Calculated properties

Crystal	System	Theory	Remark	Result
freestanding (001)-oriented HfO2 thin film 2 cation layers thick, cut from the ferroelectric orthorhombic Pca2_1 phase	polarization along c, 1 OH⁻ adsorbed on the positive surface and 1 H⁺ on the negative surface per 26 Å² cell	PBEsol on r²SCAN+rVV10 geometries	not checked against measurements; sensitive to the arrangement of H	E_vac at the face with positive polarisation charge referenced to E_vac at the face with negative polarisation charge 0.34 eV
freestanding (011)-oriented Hf0.5Zr0.5O2 thin film 6 cation layers thick, cut from the ferroelectric orthorhombic Pca2_1 phase	c-axis polarization, alternating hafnium and zirconium planes, uptake of 1 OH⁻ per 37 Å² on the positive face and as many H⁺ on the negative face	r²SCAN+rVV10	not checked against measurements; sensitive to the arrangement of H	E_vac at the face with positive polarisation charge referenced to E_vac at the face with negative polarisation charge 1.10 eV; shift in bulk-based ionization potential from the bare-slab value (averaged over both surfaces) -0.15 eV
freestanding (101)-oriented ZrO2 thin film 7 cation layers thick, cut from the ferroelectric orthorhombic Pca2_1 phase	c as the polar axis, unpassivated	HSE06 on r²SCAN+rVV10 geometries	not checked against measurements; it may have no barrier to the lower form; only metastable	E_vac at the face with positive polarisation charge referenced to E_vac at the face with negative polarisation charge -1.56 eV